First-principles data

At the PET-MAD-S 1.6 (machine-learned potential) level, Hg2SSe (P3m1) shows an isotropic shear modulus μ (Hill approximation) of 14.01 GPa, a Young's modulus (Voigt–Reuss–Hill average) of 38.42 GPa, a C11 of 68.54 GPa, a C12 of 42.59 GPa, a C13 of 35.57 GPa and a C33 of 83.31 GPa.

At the PET-MAD-S 1.6 (machine-learned potential) level, Ti2HfVSi8 (C222, orthorhombic) shows an isotropic shear modulus μ (Hill approximation) of 113.7 GPa, a Young's modulus (Voigt–Reuss–Hill average) of 266.8 GPa, a Poisson's ratio from the Hill-averaged bulk and shear moduli of 0.173, a polycrystalline P-wave velocity of 7.287 km s⁻¹, a shear sound speed (polycrystalline) of 4.582 km s⁻¹ and an elastic-constant Debye temperature TD of 622.4 K.

At the Stillinger-Weber (force field) level, wurtzite CdS (P63mc) shows an isotropic shear modulus μ (Hill approximation) of 41.72 GPa, a Young's modulus (Voigt–Reuss–Hill average) of 102.0 GPa, a C11 of 118.8 GPa, a C12 of 34.38 GPa, a C13 of 30.01 GPa and a C33 of 123.2 GPa. In the lab, it shows a shear modulus of 15 GPa (hexagonal, 293 K, polycrystal average from single-crystal data), a Young's modulus of 42 GPa, a C11 of 83.1 GPa (single crystal, 298 K), a C12 of 52.08 GPa (hexagonal, single crystal, 298 K), a C13 of 47.5 GPa (hexagonal, single crystal, 298 K) and a C33 of 93.8 GPa (hexagonal, class 6mm).

According to EAM (force field), WTaAl10 (P312, trigonal) has an isotropic shear modulus μ (Hill approximation) of 18.99 GPa, a Young's modulus (Voigt–Reuss–Hill average) of 52.22 GPa, a C11 of 109.7 GPa, a C12 of 70.99 GPa, a C13 of 41.22 GPa and a C33 of 106.4 GPa.

At the SevenNet-0 (machine-learned potential) level, TiMoCN (Cm, monoclinic) shows an isotropic shear modulus μ (Hill approximation) of 51.69 GPa and a Young's modulus (Voigt–Reuss–Hill average) of 144.6 GPa.

At the MACE-MPA-0 (machine-learned potential) level, MnCoGeSi (P21, monoclinic) shows an isotropic shear modulus μ (Hill approximation) of 97.55 GPa, a Young's modulus (Voigt–Reuss–Hill average) of 241.0 GPa, a Poisson's ratio from the Hill-averaged bulk and shear moduli of 0.235, a polycrystalline P-wave velocity of 6.135 km s⁻¹, a shear sound speed (polycrystalline) of 3.610 km s⁻¹ and an elastic-constant Debye temperature TD of 521.7 K.

According to PET-OMAD-S (machine-learned potential), InB4P5 (Cm, monoclinic) has an isotropic shear modulus μ (Hill approximation) of 92.94 GPa, a Young's modulus (Voigt–Reuss–Hill average) of 226.1 GPa, a Poisson's ratio from the Hill-averaged bulk and shear moduli of 0.216, a theoretical Vickers hardness (Hv, empirical model) of 14.03 GPa, a polycrystalline P-wave velocity of 8.193 km s⁻¹ and a shear sound speed (polycrystalline) of 4.929 km s⁻¹.

At the RPBE level, KMgSb (P4/nmm, tetragonal) shows an isotropic shear modulus μ (Hill approximation) of 13.29 GPa, a Young's modulus (Voigt–Reuss–Hill average) of 32.53 GPa, a C11 of 48.49 GPa, a C12 of 6.34 GPa and a C13 of 10.79 GPa.

At the MACE-MPA-0 (machine-learned potential) level, NbWCo4 (F-43m, cubic) shows an isotropic shear modulus μ (Hill approximation) of 85.69 GPa, a Young's modulus (Voigt–Reuss–Hill average) of 229.6 GPa, a C11 of 345.2 GPa, a C12 of 185.6 GPa and a C44 of 89.87 GPa.

According to PET-OMAD-S+D3(BJ) (machine-learned potential), alpha-BeCl2 (Ibam) has an isotropic shear modulus μ (Hill approximation) of 6.87 GPa, a Young's modulus (Voigt–Reuss–Hill average) of 17.52 GPa and a Poisson's ratio from the Hill-averaged bulk and shear moduli of 0.275.

According to MACE-MPA-0 (machine-learned potential), Mn2CoNi (P4/mmm, tetragonal) has an isotropic shear modulus μ (Hill approximation) of 82.81 GPa, a Young's modulus (Voigt–Reuss–Hill average) of 212.1 GPa, a C11 of 215.6 GPa, a C12 of 142.9 GPa, a C13 of 125.9 GPa and a C33 of 231.2 GPa.

At the PET-MAD-S 1.6 (machine-learned potential) level, Ca2Y2CSb2 (P-6m2) shows an isotropic shear modulus μ (Hill approximation) of 24.57 GPa, a Young's modulus (Voigt–Reuss–Hill average) of 63.45 GPa, a C11 of 73.45 GPa, a C12 of 41.00 GPa, a C13 of 32.82 GPa and a C33 of 97.76 GPa.

According to GFN1-xTB (tight binding), fluorite-type CoSi2 (Fm-3m, cubic) has an isotropic shear modulus μ (Hill approximation) of 43.83 GPa, a Young's modulus (Voigt–Reuss–Hill average) of 121.3 GPa, a C11 of 217.0 GPa, a C12 of 151.4 GPa and a C44 of 53.21 GPa. In experiments on CoSi2 (Fm-3m), the Young's modulus is 160 GPa, the C11 is 225 GPa (single crystal, 298 K, ultrasonic), the C12 is 138 GPa (single crystal, 298 K, ultrasonic) and the C44 is 84 GPa (single crystal, 298 K, ultrasonic).

According to PET-MAD-S 1.6 (machine-learned potential), LuIn2Al (P4/mmm) (on the lattice of LuIn2Ga) has an isotropic shear modulus μ (Hill approximation) of 35.70 GPa, a Young's modulus (Voigt–Reuss–Hill average) of 90.16 GPa, a C11 of 108.3 GPa, a C12 of 47.55 GPa, a C13 of 39.60 GPa and a C33 of 100.6 GPa.

According to SevenNet-l3i5 (machine-learned potential), Ag4TeO5 (P-1, triclinic) has an isotropic shear modulus μ (Hill approximation) of 14.65 GPa, a Young's modulus (Voigt–Reuss–Hill average) of 40.17 GPa, a Poisson's ratio from the Hill-averaged bulk and shear moduli of 0.371, a polycrystalline P-wave velocity of 3.170 km s⁻¹, a shear sound speed (polycrystalline) of 1.436 km s⁻¹ and an elastic-constant Debye temperature TD of 195.7 K.

According to GFN1-xTB (tight binding), GaAl2P3 (I-4m2, tetragonal) has an isotropic shear modulus μ (Hill approximation) of 36.98 GPa, a Young's modulus (Voigt–Reuss–Hill average) of 93.69 GPa, a C11 of 123.4 GPa, a C12 of 28.12 GPa, a C13 of 49.89 GPa and a C33 of 99.61 GPa.